Q: What does r2SCAN+SOC give for Ba2ZnGeO (space group P21/m)?
A: The spin-splitting energy ΔE (VB) is 0.00 meV, the VB spin-splitting coefficient α is 0.00 eV Å, the CB spin splitting is 0.00 meV and the conduction-band spin-splitting constant α is 0.00 eV Å.

Task: estimate the r2SCAN result for O12Os3Rb2U (space group C2, #5).
Answer: bulk modulus 108 GPa

Task: estimate the r2SCAN result for Cu3PS2Se2 (space group Pmn2_1, #31).
Answer: number of 3d electrons per copper atom in filled states 9.8, VBM-referenced center of mass of the occupied Cu 3d partial DOS -2.28 eV, number of 3p electrons per phosphorus atom in filled states 2.9, number of 4p electrons per selenium atom in filled states 4.6, VBM-referenced center of mass of the occupied Se 4p partial DOS -3.98 eV and number of 3p electrons per sulfur atom in filled states 4.7

Q: What does r2SCAN+rVV10 give for Ag3Cl7Np (space group Cm, #8)?
A: The Nv at 300 K is 4.9e+20 cm^-3, the energy separation to the next valence band of the same spin is 0.15 eV and the absolute energy difference between the majority- and minority-spin VBMs is 0.04 eV.

Task: estimate the r2SCAN+U+rVV10 result for RbMnInCl4 (space group P21/m).
Answer: ΔEf -1.6 eV per atom

Task: estimate the r2SCAN result for CoNi6Rh (space group P4/mmm, #123).
Answer: magnetization 0.98 T and electron spin polarisation at εF -68 %

Q: What does r2SCAN+SOC give for LaAuOTe (space group P4/nmm)?
A: The spin-splitting energy ΔE (VB) is 0.00 meV, the VB spin-splitting coefficient α is 0.00 eV Å, the CB spin splitting is 0.00 meV and the conduction-band spin-splitting constant α is 0.00 eV Å.

Task: estimate the r2SCAN result for Na6OTe2 (space group P-3m1, #164).
Answer: electron DOS effective mass 0.24 m_e, conduction band effective density of states Nc at 300 K 3e+18 cm^-3, CB1–CB2 separation 1.53 eV, hole mass 1.6 m_e, hole DOS mass mdh 2.8 m_e and Nv at 300 K 1.2e+20 cm^-3

Task: estimate the r2SCAN result for Pd3SiSr (space group P4/nmm, #129).
Answer: interband part of Im ε(ω) at a photon energy of 3 eV 11 and interband part of Im ε(ω) at a photon energy of 5 eV 4.7

Q: What does r2SCAN give for Ni2Se3 (space group R-3c, #167)?
A: The ΔEf is -0.3 eV per atom.

Task: estimate the r2SCAN result for WC-type niobium nitride (space group P-6m2, #187).
Answer: Re(ε) at 633 nm 19 and imaginary part of the dielectric constant at a wavelength of 633 nm 11

Task: estimate the r2SCAN result for Mg5Rh2AgBi2 (space group P4/mbm).
Answer: ρλ along the worst axis 21.2 ×10⁻¹⁶ Ω m²

Task: estimate the r2SCAN result for S2SnTi (space group P6_3/mmc, #194).
Answer: interband ε2 averaged over 800–2500 nm 14

Q: What does r2SCAN give for FeNbSi2 (space group Pbam, #55)?
A: The ΔEf is -0.5 eV per atom.

Q: What does r2SCAN give for Hf2InP (space group R3m, #160)?
A: The g(EF) is 0.41 per eV per atom.

Task: estimate the r2SCAN+U result for CaF9Rb3V2 (space group P-3m1, #164).
Answer: atomic volume 16 Å^3/atom

Q: What does r2SCAN give for ordered Sr0.5Ca0.5RhN (space group P-4m2, #115)?
A: The ħω_p is 5.15 eV, the √⟨v_F²⟩ is 6.73 ×10⁵ m/s, the ρ0λ product is 12.8 ×10⁻¹⁶ Ω m², the smallest intraband plasma frequency is 2.25 eV, the maximum plasma frequency is 6.10 eV and the resistivity–mean free path product along the best axis is 9.26 ×10⁻¹⁶ Ω m².

Task: estimate the r2SCAN result for Sc3SnN (space group Pm-3m).
Answer: modulus of rigidity (G) 83.1 GPa, Young's modulus (Y) 201 GPa, ν 0.21, ρ_calc 5.06 g cm⁻³, inverse volume compressibility 116 GPa and universal elastic anisotropy index 0.00

Q: What does r2SCAN+rVV10 give for Na3GdCl6 (space group R3)?
A: The mean Na Bader volume is 9.2 Å^3, the mean Gd Bader volume is 16.2 Å^3 and the mean Cl Bader volume is 35.0 Å^3.

Task: estimate the HSE06 result for Cl6Cu2KSr (space group P-1, #2).
Answer: calculated Eg (one spin channel) 5.65 eV

Task: estimate the r2SCAN result for CoNiSn6 (space group C2/m, #12).
Answer: hyperbolic bandwidth 0.00 eV and interband ε2 averaged over 800–2500 nm 69

Task: estimate the r2SCAN result for Al10Sr7 (space group R-3m, #166).
Answer: atomic volume 28 Å^3/atom

Task: estimate the r2SCAN result for CuN2NiSr2 (space group Pmmm, #47).
Answer: Cu NQCC (absolute value) 47.4 MHz, highest NQR transition frequency for Cu 23.7 MHz, Vzz(Ni) -1.69 ×10²¹ V/m², asymmetry parameter of the electric field gradient at Ni 0.14, Ni NQCC (absolute value) 6.62 MHz and highest NQR transition frequency for Ni 3.32 MHz

Task: estimate the r2SCAN shifted to the HSE06 gap result for NaPuS2 (space group R-3m, #166).
Answer: calculated blueshift of the absorption onset from the bandgap 0.71 eV, direct absorption edge (α = 10 μm⁻¹) 2.58 eV, α_dir(589 nm) 0.00 per μm and ideal PCE at 0.5 μm absorber thickness (direct transitions only) 10.1 %